First-principles data

According to rev-vdW-DF2, an adlayer of Me-amd on Ru/Si-terminated CsCl-type RuSi(110) (0.97 nm² cell, Me-amd: N,N'-dimethylacetamidinate) has a work function (1.0 per nm²) of 3.90 eV, a mean Bader charge per adsorbate (1.0 per nm²) of -0.36 e, a work function (2.1 per nm²) of 3.23 eV, a mean Bader charge per adsorbate (2.1 per nm²) of -0.42 e, a work function (3.1 per nm²) of 2.56 eV and a mean Bader charge per adsorbate (3.1 per nm²) of -0.72 e. According to HSE06 on r2SCAN geometries, a Zn atom (neighbours O at 1.96, 1.98, 2.00 and 2.14 Å; H at 1.72 Å; nearest metal In at 3.06 Å; 1.72 Å from the defect) at interstitial H (charge 0; as H on metal; nearest metals Zn at 1.7 Å, Zn at 1.9 Å, Zn at 2.5 Å, Zn at 3.1 Å and Zn at 3.1 Å) in a-InZnO (In:Zn = 1:1) (remark: a learned potential made the glass; the structure isn't a minimum in HSE06; this form is never the stable one in HSE06) has a net s spin on the atom (in its PAW sphere) of -0.008 electrons, a net p spin on the atom (in its PAW sphere) of 0.005 electrons and a net d spin on the atom (in its PAW sphere) of 0.063 electrons. According to HSE06 (relaxed in HSE06), N_O in a-Ga2O3 (at an O site with original Ga–O bond lengths of 1.90, 1.90 and 1.98 Å) (remark: a learned potential made the glass; not checked against measurements, and a related check on crystals missed; one site in one model) has a reaction energy of filling the O vacancy (negative if favourable) (from ½N2, charge 0 when empty and -1 when filled, Fermi level at the conduction band minimum) of -1.24 eV and a reaction energy of filling the O vacancy (negative if favourable) (from ½N2, charge +2 when empty and -1 when filled, Fermi level at the conduction band minimum) of -2.52 eV. At the PBEsol (partly with r2SCAN force constants) + T-matrix and Boltzmann transport level, Au(Al) in wurtzite AlN (space group P63mc) (charge state +1, 3 unpaired electrons, free-carrier scattering neglected, directionally averaged) (remark: the same calculation in r2SCAN missed its lab check on dopants that give free carriers; the defect's scattering is probably a little low; leaves out scattering by the defect's spin or reorientation; from a small supercell, whose images affect the defect strongly) shows a threshold defect concentration (lowering the lattice thermal conductivity at 300 K by 10%) of 2.1e+18 cm⁻³ and a threshold defect concentration (lowering the lattice thermal conductivity at 300 K by 50%) of 4.4e+19 cm⁻³. According to optB88-vdW//rev-vdW-DF2, cubic TiF2 (space group Fm-3m) (remark: not checked against measurements; open d shells are described poorly without a U) has a harmonic free energy of formation at 200 °C (from solid Ti and F2 gas at 1 bar) of -2.694 eV/atom, a harmonic free energy of formation at 300 °C (from solid Ti and F2 gas at 1 bar) of -2.638 eV/atom and a harmonic free energy of formation at 400 °C (from solid Ti and F2 gas at 1 bar) of -2.582 eV/atom. According to r2SCAN on HSE06 geometries, Va(Al) in θ-Al2O3 (space group C2/m) (charge -1, spin 1, on the Al site with 4 O at a mean 1.77 Å, about C2h symmetry, nucleus: O with 4 Al at 1.80 to 2.05 Å, 2.62 Å from the atom with the most spin, mean of 4 alike) has a quadrupole coupling eQVzz/h of ¹⁷O of -0.91 MHz and a net spin on the atom (in its Voronoi cell) of 0.035 electrons. According to LAK on r2SCAN geometries, an O atom (bonded to 1 In and 2 Ga; 2.76 Å from the defect) (the higher in coupling of 2 such) at an O vacancy holding one H (charge +1; as H on metal; the missing O was bonded to 2 In, 1 Ga and 1 Zn; nearest metals Ga at 1.7 Å, Zn at 2.0 Å, In at 2.6 Å, In at 2.9 Å and Ga at 3.2 Å) in low-density amorphous structure of InGaZnO4 at 5.53 grams per cubic centimetre (remark: such values missed their lab check; a learned potential made the glass) has a quadrupole coupling C_Q of ¹⁷O of 5.73 MHz. According to r2SCAN+rVV10, tricarbonyl(1,3-cyclohexadiene)ruthenium adsorbed on a full inhibitor layer of butylphosphonic acid (bound by BuPO3H2 + OH* → PC4H10O3* + H2O; 0.7 per nm²) on methylated amorphous SiO2 with 2.8 × 10¹⁴ Si-CH3/cm² and 1.4 × 10¹⁴ OH/cm² (SiOCH model) (cell footprint 1.45 nm²) (remark: not checked against measurements; one patch of a glass that a learned potential made; the slab may have a lower form) has a molecular adsorption energy (negative if bound) of -0.68 eV. At the DD-PBE0 on HSE06 geometries level, the In(Si)–Si(i) pair in diamond cubic Si (charge 0, spin 1/2, about Cs symmetry, nucleus: Si with 4 Si at 2.36 to 2.37 Å, 4.35 Å from the atom with the most spin, mean of 2 alike) (remark: probably depends on the cell's size) shows a net spin on the atom (in its Voronoi cell) of 0.015 electrons. At the harmonic transition-state theory on optB88-vdW//rev-vdW-DF2 level, the reaction Al(C2H5)2(EtCp)* → Al(C2H5)2* + (EtCp)* on Al/Co-terminated CoAl(110) (remark: the same calculation in rev-vdW-DF2 missed its lab check on barriers) shows a log10 of the forward rate constant in s⁻¹ (200 °C) of 8.9, a log10 of the forward rate constant in s⁻¹ (300 °C) of 9.9, a log10 of the forward rate constant in s⁻¹ (400 °C) of 10.6, a log10 of the backward rate constant in s⁻¹ (300 °C, per site at unit coverages) of 8.6 and a log10 of the reaction probability per collision from the gas (300 °C) of 0.0. At the r2SCAN+rVV10 on rescaled rev-vdW-DF2 geometries level, a single Zr-for-Al substitution in the surface plane of Al3Sc(111) with mixed Al/Sc termination (remark: the same calculation in rev-vdW-DF2 missed its lab check on pure metals) shows a substitution energy (Zr taken from solid Zr, Al returned to solid Al) of 0.81 eV and a segregation energy (from the like site 4.9 Å deep, negative if this site is favored) of -0.39 eV. According to ωB97X-D3(BJ), an intermediate of the gas-phase ligand exchange RuCp2 + AlH3 → RuHCp + AlH2Cp (singlet, with both the old and the new bonds) has a Ru-C distance (bond that the reaction breaks) of 2.34 Å, a Ru-C Mayer bond order (bond that the reaction breaks) of 0.88, a Al-H distance (bond that the reaction breaks) of 1.80 Å, a Al-H Mayer bond order (bond that the reaction breaks) of 0.46, a Ru-H distance (bond that the reaction forms) of 1.68 Å and a Ru-H Mayer bond order (bond that the reaction forms) of 0.48. According to harmonic transition-state theory on rev-vdW-DF2, the reaction Co(Cp)* + O* → Co(cyclo[CCHCHCHCH])* + OH* on Co(0001) (remark: this method missed its lab check on barriers) has a log10 of the forward rate constant in s⁻¹ (200 °C, per site at unit coverages) of -1.5, a log10 of the forward rate constant in s⁻¹ (300 °C, per site at unit coverages) of 1.0, a log10 of the forward rate constant in s⁻¹ (400 °C, per site at unit coverages) of 2.7 and a log10 of the backward rate constant in s⁻¹ (300 °C, per site at unit coverages) of 4.4. According to r2SCAN + spin-orbit coupling, D022 VNi3 (space group I4/mmm) (remark: not checked against measurements) has a Fermi surface area summed over both spins of 25.3 Å⁻², a mean Fermi velocity of 3.73 ×10⁵ m/s and a density of states at the Fermi level of 0.534 states/(eV atom). According to transition-state theory on r2SCAN+rVV10, (cyclopentadienyl)tris(dimethylamido)hafnium adsorbed on a full inhibitor layer of methanesulfonic acid (bound by MeSO3H → CH3SO3* + ½ H2; 6.1 per nm²) on W(110) (clean surface) (cell footprint 1.48 nm²) (remark: not checked against measurements; with estimated vibrations) has a Arrhenius activation energy of molecular desorption (250 °C) of 0.73 eV, a log10 of the prefactor of molecular desorption in s⁻¹ (250 °C) of 19.1, a log10 of the rate constant of molecular desorption in s⁻¹ (150 °C) of 10.4 and a log10 of the rate constant of molecular desorption in s⁻¹ (250 °C) of 12.1. At the rev-vdW-DF2 level, CHCHCHCHCHO adsorbed on Ir(111) (remark: some starts fell apart, so it may be short-lived) shows a net Bader charge on the adsorbate of -0.60 e, a work function change on adsorption (one adsorbate per 1.03 nm²) of -0.85 eV and a highest harmonic wavenumber of the adsorbate of 3061 cm-1.